Simulation summary

| Formula | Space group | Case | Theory | Remark | WF [eV] |
|---|---|---|---|---|---|
| TaMoSi | P-62m | (10-10) surface, 17.9 Å film | r2SCAN+SOC | - | 4.5 |
| Ru3Sc4Si | P4/mmm, No. 123 | (1 1 0) face, 11.4 Å thick film | DFT (PBEsol) | - | 4.2 |
| Al3AuY4 | P4/mmm, No. 123 | (1 1 0) face, 7.6 Å thick film | TM | - | 3.7 |
| BaSrCuGe | R3m | (11-20) surface, 10.8 Å film | r2SCAN meta-GGA | - | 2.7 |
| Al5Pd2Ba | Immm, No. 71 | (1 0 0) face, 10.4 Å thick film | BEEF-vdW | - | 4.0 |
| ReMoS3Te | Pmn2_1, No. 31 | two-dimensional structure, 2-layer-thick film | vdW-DF-cx | doubtful | 4.4 |
| Nb2RhCo2 | P4/mbm | (100) surface, 10.1 Å film | HSEsol | - | 4.1 |
| TaSnPtS6 | Cm | sheet, 2 layers | DFT-LDA | - | 5.6 |
| AuIrSr4 | P4/mmm, No. 123 | (1 0 1) face, 12.7 Å thick film | DFT (PBEsol) | - | 2.6 |
| BaSnBi2 | - | (001) film, about 9 Å thick (on the ordered crystal's own axes) | rev-vdW-DF2 | doubtful | 4.0 |
| BaMg3 | Fm-3m | (110) surface, 16.5 Å film | r2SCAN+SOC | - | 2.6 |
| Cu2LaMg | P6_3/mmc, No. 194 | (10-10) face, 11.9 Å thick film | HSE06 hybrid DFT | - | 2.9 |